First-principles data

Crystal, Space group, Case, Functional, Calculated band gap [eV], measured
As1 Se1 Zr1, Immm, -, r²SCANh, 0.00, -
Sr10Fe10O29, Pmmm, -, r²SCAN, 0.00, -
Nb3B4, Immm, -, r²SCAN, 0.00, "band gap 0 eV (metallic, no gap)"
Bi7 In1 O48 V8 Zn16, P1, -, HSE, 3.86, -
K2Hg2NiBr8, C2/m, -, r²SCAN+rVV10, 1.22, -
hexagonal CrSi2, -, -, GW (G0W0 from r²SCAN), 0.53, band gap 0.3 eV (approximate)
Al2 As3 In1, Cc, start: r²SCAN, GW (G0W0 from r²SCAN), 2.25, -
In1 Na1 S2, Pna21, -, r²SCAN, 2.62, In1 Na1 S2 (R-3m): band gap 2.3 eV
Cd(NO3)(OH)·H2O, Pbca, -, HSE, 5.21, -
Bi8 In7 Lu1 O24, P1, -, r²SCANh, 4.18, -
Ge1 La1 Pd1, P63/mmc, -, r²SCAN, 0.00, -
Zn3BeS4, R3m, -, HSE, 3.75, -
LiV4O10, P-1, -, r²SCAN+U, 0.68, -
Ag1 Cu1 Sn1 Te4 Zn1, I-4, -, HSE, 0.41, -
Ba1 Li2 O7 Ta2, I4/mmm, -, r²SCAN+rVV10, 2.72, -
O9 V2 Zn4, P21, -, G0W0 with spin-orbit coupling, 4.59, -